Simulation summary

Formula; Case; Functional; Remark; Result
amorphous Al₂O₃ with 7.2 OH per 100 Å² of surface; "reaction O-[C4H12NSi]* + Mo(NtBu)2(NMe2)2 → O-Mo(NtBu)2(NMe2)* + [C4H12NSi]NMe2 (Mo(NtBu)2(NMe2)2 = bis(tert-butylimido)bis(dimethylamido)molybdenum) at a full inhibitor layer of bis(dimethylamino)dimethylsilane (bound by SiMe2(NMe2)2 + H* → SiC4H12N* + C2H7N; 1.8 per nm²), A = 1.11 nm², P = 10 Pa"; transition-state theory on rev-vdW-DF2//r2SCAN+rVV10; "not checked against measurements; a higher saddle may lie on the way; an unconfirmed saddle; crowded by its periodic images; one patch of a glass that a learned potential made; the slab has a lower form; with estimated vibrations"; log10 k_fwd (k_fwd in s⁻¹, adsorbed reactant) at 250 °C -23.7
gas-phase dissociative ionization e⁻ + EtOH → C2H5⁺ + OH + 2 e⁻; parent molecule: ethanol; CCSD(T)//ωB97X-D3(BJ); -; thermodynamic threshold (T = 0 K) 12.05 eV
2H-MoS₂:V (P63/mmc, [V] = 7.7×10²⁰ cm⁻³, 4.17% of Mo sites); bulk layered compound, periodic impurities in the neutral charge state, lattice vectors from r2SCAN+rVV10 before doping, SOC off; LAK on r2SCAN+rVV10 geometries; the same calculation in HSE06 missed its lab check; "Drude optical mass parallel to c for the rigid valence bands of the undoped host with the same number of holes 1.05 m0; optical mass m*_opt normal to c (undoped host, rigid bands, same hole concentration) 0.781 m0"
clean β-Si₃N₄(0001) surface; C atom (bonded to H, 2 C and Ru, and to Si of the surface) of intact adsorbed RuCp2, 0.67 nm⁻² coverage; PBEsol ΔSCF on r2SCAN+rVV10 geometries; "not checked against measurements; the surface is metastable, as it has a lower form; partly dissociated, with a bond stretched by over 18%"; core-level C 1s binding-energy shift (relative to C bonded to H, 2 C and Ru in gaseous RuCp2) 0.80 eV
gas-phase reaction Sn(NHtBu)4 → Sn(NH2)(NHtBu)3 + Me2C=CH2; -; transition-state theory on ωB97M(2)//PBE0-D3(BJ); not checked against measurements; "common logarithm of the unimolecular rate coefficient in the high-pressure limit (s⁻¹), 200 °C -17.0; common logarithm of the unimolecular rate coefficient in the high-pressure limit (s⁻¹), 300 °C -11.8; common logarithm of the unimolecular rate coefficient in the high-pressure limit (s⁻¹), 400 °C -8.1"
C₂H₄* → 2 CH₂* on Ru(101̄5); -; harmonic transition-state theory on RPBE//rev-vdW-DF2; -; "lg(k_fwd/s⁻¹) at 200 °C 2.5; lg(k_fwd/s⁻¹) at 300 °C 4.4; lg(k_fwd/s⁻¹) at 400 °C 5.8; log10 kb (s⁻¹ per site, unit coverages) at 300 °C 6.2; log10 of the reactive sticking coefficient at 300 °C -2.6"
amorphous phase of In-Ga-Zn-O with 4:1:1 cation stoichiometry; "Ga atom (bonded to 4 O; 3.24 Å from the defect) at interstitial H (charge +1; as a hydroxyl; nearest metals In at 2.6 Å, Zn at 2.6 Å, In at 2.7 Å, In at 2.8 Å and Ga at 3.2 Å)"; r2SCAN; "such values missed their lab check; a learned potential made the glass"; "quadrupole interaction constant C_Q of the ⁷¹Ga nucleus -17.8 MHz; asymmetry parameter of the nuclear quadrupole interaction 0.29"
amorphous SiO₂ with 4.1 OH per 100 Å² of surface; "reaction [C2F3O2]* + Ru(EtCp)2 → EtCp* + [C2F3O2]Ru(EtCp) (Ru(EtCp)2 = bis(ethylcyclopentadienyl)ruthenium) at a full inhibitor layer of CF3COOH (bound by CF3COOH + OH* → C2O2F3* + H2O; 3.4 per nm²), supercell area of 1.45 nm²"; HSE06-D3(BJ)//r2SCAN+rVV10; "not checked against measurements; from a constrained structure, not a true saddle; one patch of a glass that a learned potential made; the slab has a lower form"; apparent barrier (transition state vs. separated reactants) 3.05 eV
t-ZrO₂ (112) slab in vacuum (P42/nmc, 8 cation layers); reference cell for hkl: 3.6 × 3.6 × 5.2 Å, adsorbate loading per face: 1 NH₃ per 37 Å²; LDA on r2SCAN+rVV10 geometries; "not checked against measurements; it may have no barrier to the lower form; only metastable"; "surface formation energy (mean of both faces, relative to the crystal and free NH3 at 0 K) 1.1 J/m²; E_rel w.r.t. monoclinic P21/c bulk and NH₃(g) at 0 K 370.3 meV per cation; average adsorption energy E_ads per NH₃ molecule, referenced to the clean slab (negative if favourable) -1.625 eV"
polar orthorhombic (Pca21) ZrO2 with Si on 6.25% of the cation sites; (001) film at -2% biaxial strain, one quasi-random Zr30Si2O64 cell; r2SCAN+rVV10; -; "Born effective charge Z* of Si (average) 4.18 e; Born effective charge Z* of Zr (average) 5.35 e; Born effective charge Z* of O (average) -2.64 e"
the gas-phase ion-pair formation e⁻ + CuI2 → CuI⁺ + I⁻ + e⁻; -; r2SCAN-D4//ωB97X-D3(BJ); "not checked against measurements; the double hybrid and the other functionals disagree"; thermodynamic threshold (T = 0 K) 8.10 eV
the aqueous cleavage of the Si-H bond of SiH(SiH3)2-H (a cluster model of silicon) by OH⁻; no further explicit waters, etchant at 1 mol/L, associative path; ωB97M-V/SMD//B3LYP-D4; "this method missed its lab check; with so few waters the separated reactants lie too high, so the etchant seems too reactive"; "ΔG of the reactant complex vs. separated reactants (25 °C) 18.5 kJ mol⁻¹; ΔG of TS1 for Si-O bond formation at 25 °C with respect to the separate reactants 27.0 kJ mol⁻¹; Gibbs free energy of the intermediate (adduct) relative to the separated reactants at 25 °C -19.5 kJ mol⁻¹; G_rel of the second TS (Si–H bond rupture with H transfer, 25 °C, zero at the isolated reactants) 21.1 kJ mol⁻¹; G(product complex) − G(separated reactants) at 25 °C -75.1 kJ mol⁻¹"
Rh on Ta's site in amorphous Ta40W35Si25; mean over sites; PBEsol on r2SCAN geometries; "not checked against measurements; a learned potential made the glass; only 2 sites gave a value"; substitution energy with bulk Rh and bulk Ta as reference states -0.28 eV
bare bixbyite In2O3(111); reaction InCl3(N2H4)* + N2H4(g) → InCl3(N2H4)2* at a top In atom (originally bonded to 5 O), 1.78 nm² cell; rev-vdW-DF2//r2SCAN+rVV10; "not checked against measurements; a state may be metastable"; reaction energy of the ligand's uptake -1.29 eV
gas-phase electron-impact dissociative ionization LaCl₃(OH₂) + e⁻ → H₂O⁺ + LaCl₃ + 2e⁻; -; CCSD(T)//ωB97X-D3(BJ); not checked against measurements; thermodynamic threshold (T = 0 K) 13.54 eV
amorphous In-Zn oxide (In:Zn = 5:1); "In atom (neighbours O at 2.14, 2.16, 2.17, 2.25, 2.25 and 2.29 Å; nearest metal In at 3.08 Å; 2.72 Å from the defect) at interstitial H (charge +1; as a hydroxyl; nearest metals In at 2.6 Å, In at 2.7 Å, In at 2.7 Å, In at 2.8 Å and In at 3.0 Å)"; HSE06 on r2SCAN geometries; "such values missed their lab check, which had only other elements; a learned potential made the glass"; "¹¹⁵In C_Q 138 MHz; asymmetry parameter of the nuclear quadrupole interaction 0.77"